Crystal	Space group	Theory	Calculated min. direct gap [eV]
CsZnTaTe4	I-4	DFT-HSE06	2.10